1. ordered In₀.₅Al₀.₅N (Pmn2₁), +1.5% biaxial strain in the (001) plane: PET-MAD-S 1.6 (machine-learned potential) total energy per atom referenced to zero strain 6.102 meV atom⁻¹, mean in-plane stress σ_∥ (positive = tensile) 5.030 GPa
2. LaScO₃ (P6₃/mmc), +3% uniaxial strain along [0001]: PBEsol total energy per atom referenced to zero strain 5.528 meV atom⁻¹, axial stress under uniaxial loading (tensile positive) 4.163 GPa
3. BiSbS₂ (P3m1), +2.4% biaxial strain in the (0001) plane: PBE+D3(BJ) total energy per atom referenced to zero strain 8.035 meV atom⁻¹, mean in-plane stress σ_∥ (positive = tensile) 2.069 GPa
4. HfZr2Nb2C2N3 (Imm2), +2.4% uniaxial strain along [100], other dimensions held: MACE-MPA-0 (machine-learned potential) total energy per atom referenced to zero strain 8.924 meV atom⁻¹, axial stress under uniaxial loading (tensile positive) 9.781 GPa
5. BiTeCl (P6₃mc), -0.75% uniaxial strain along [0001]: MACE-MPA-0+D3(BJ) (machine-learned potential) total energy per atom referenced to zero strain 0.129 meV atom⁻¹, axial stress under uniaxial loading (tensile positive) -0.172 GPa
6. CsAlO₂ (Fd3̄m), -1% biaxial strain in the (001) plane: PBE total energy per atom referenced to zero strain 1.014 meV atom⁻¹, mean in-plane stress σ_∥ (positive = tensile) -0.959 GPa
7. HfSnS₃O (Cm), +2.4% uniaxial strain along [010]: PET-OMat-S (machine-learned potential) total energy per atom referenced to zero strain 4.099 meV atom⁻¹, axial stress under uniaxial loading (tensile positive) 2.602 GPa
8. Tl₂SiF₆ (Fm3̄m), -1% biaxial strain in the (111) plane: PET-OMAD-S (machine-learned potential) total energy per atom referenced to zero strain 0.309 meV atom⁻¹, mean in-plane stress σ_∥ (positive = tensile) -0.298 GPa
9. TaWMo (Fmm2), +1.6% biaxial strain in the (001) plane: EAM (force field) total energy per atom referenced to zero strain 10.66 meV atom⁻¹, mean in-plane stress σ_∥ (positive = tensile) 6.313 GPa
10. 8H-SiC, +1% uniaxial strain along [1-100], other dimensions held: PBE total energy per atom referenced to zero strain 1.530 meV atom⁻¹, axial stress under uniaxial loading (tensile positive) 4.736 GPa
11. hcp Cu, +0.75% biaxial strain in the (10-10) plane: GFN1-xTB (tight binding) total energy per atom referenced to zero strain 0.570 meV atom⁻¹, mean in-plane stress σ_∥ (positive = tensile) 0.664 GPa
12. ordered Hf₀.₅Zr₀.₅S₂ (P3̄m1), -2.4% biaxial strain in the (0001) plane: PET-MAD-S 1.6+D3(BJ) (machine-learned potential) total energy per atom referenced to zero strain 13.33 meV atom⁻¹, mean in-plane stress σ_∥ (positive = tensile) -4.103 GPa
13. ordered Sc₀.₆Al₀.₄N (C2/m), +0.75% uniaxial strain along [100]: PBEsol total energy per atom referenced to zero strain 0.717 meV atom⁻¹, axial stress under uniaxial loading (tensile positive) 3.221 GPa
14. In₂GeSiO₇ (Cm), +1.2% biaxial strain in the (010) plane: SevenNet-l3i5 (machine-learned potential) total energy per atom referenced to zero strain 2.154 meV atom⁻¹, mean in-plane stress σ_∥ (positive = tensile) 2.250 GPa
15. MgZn₅O₆ (P4̄m2), +1.5% uniaxial strain along [100], other dimensions held: rigid-ion Morse (force field) total energy per atom referenced to zero strain 1.761 meV atom⁻¹, axial stress under uniaxial loading (tensile positive) 3.175 GPa
16. InGa₅N₆ (Cm), -1% biaxial strain in the (001) plane: GFN1-xTB (tight binding) total energy per atom referenced to zero strain 1.342 meV atom⁻¹, mean in-plane stress σ_∥ (positive = tensile) -1.611 GPa
17. MnFeNi6 (Cmmm), +3% biaxial strain in the (001) plane, other dimensions held: MEAM (force field) total energy per atom referenced to zero strain 22.96 meV atom⁻¹, mean in-plane stress σ_∥ (positive = tensile) 10.11 GPa
18. rock-salt CsF, +1% biaxial strain in the (001) plane: PBE total energy per atom referenced to zero strain 0.428 meV atom⁻¹, mean in-plane stress σ_∥ (positive = tensile) 0.404 GPa
19. Fe5Co4Pd (P4/mmm), +1% biaxial strain in the (001) plane: EAM (force field) (remark: doubtful: it relaxed to a cell whose proportions differ from the given one's by over 8%) total energy per atom referenced to zero strain 0.812 meV atom⁻¹, mean in-plane stress σ_∥ (positive = tensile) 1.154 GPa
20. rhombohedral SbI₃, +1% biaxial strain in the (0001) plane, other dimensions held: PET-OMat-S+D3(BJ) (machine-learned potential) total energy per atom referenced to zero strain 0.785 meV atom⁻¹, mean in-plane stress σ_∥ (positive = tensile) 0.287 GPa
21. wurtzite InN (P6₃mc), -1.5% uniaxial strain along [0001]: vdW-DF-cx total energy per atom referenced to zero strain 1.634 meV atom⁻¹, axial stress under uniaxial loading (tensile positive) -2.125 GPa
22. NbSi₆C₇ (R3m), -1% biaxial strain in the (0001) plane: CHGNet 0.3.0 (machine-learned potential) total energy per atom referenced to zero strain 1.982 meV atom⁻¹, mean in-plane stress σ_∥ (positive = tensile) -2.830 GPa
23. BAlSb₂ (R3m), +1% biaxial strain in the (0001) plane: PBE+D3(BJ) total energy per atom referenced to zero strain 1.848 meV atom⁻¹, mean in-plane stress σ_∥ (positive = tensile) 1.317 GPa
24. In3GaP3Sb (Pm), +1% uniaxial strain along [010], other dimensions held: PBEsol total energy per atom referenced to zero strain 0.786 meV atom⁻¹, axial stress under uniaxial loading (tensile positive) 1.015 GPa
25. NaBiS₂ (R3̄m), -1.6% biaxial strain in the (0001) plane: PET-MAD-S 1.6 (machine-learned potential) total energy per atom referenced to zero strain 3.752 meV atom⁻¹, mean in-plane stress σ_∥ (positive = tensile) -1.589 GPa
26. ordered Sn₀.₂₅Ge₀.₅Si₀.₂₅O₂ (P2/m), +0.5% biaxial strain in the (001) plane: MACE-MPA-0 (machine-learned potential) total energy per atom referenced to zero strain 0.539 meV atom⁻¹, mean in-plane stress σ_∥ (positive = tensile) 1.714 GPa
27. TaNbO5 (P2/m), +3.38% shear strain between [010] and [100]: PBEsol total energy per atom referenced to zero strain 1.564 meV atom⁻¹, shear component of the stress tensor 1.959 GPa
28. Ba₂SrTi₃O₉ (Pmm2), -3.6% uniaxial strain along [001], other dimensions held: PBE total energy per atom referenced to zero strain 6.648 meV atom⁻¹, axial stress under uniaxial loading (tensile positive) -4.677 GPa
29. Ti₂NbN₃ (P3̄m1), +2.4% biaxial strain in the (0001) plane: PBE (remark: doubtful) total energy per atom referenced to zero strain 14.43 meV atom⁻¹
30. Ti₄MoC₅ (R3̄m), +0.5% uniaxial strain along [0001]: PET-MAD-S 1.6 (machine-learned potential) total energy per atom referenced to zero strain 0.266 meV atom⁻¹, axial stress under uniaxial loading (tensile positive) 1.750 GPa
31. In4PAs2Sb (R3m), -2.25% biaxial strain in the (0001) plane: PBE total energy per atom referenced to zero strain 9.991 meV atom⁻¹, mean in-plane stress σ_∥ (positive = tensile) -2.405 GPa
32. KTaO₃ (Pm3̄m), -2.4% biaxial strain in the (001) plane: PBEsol total energy per atom referenced to zero strain 25.85 meV atom⁻¹, mean in-plane stress σ_∥ (positive = tensile) -14.03 GPa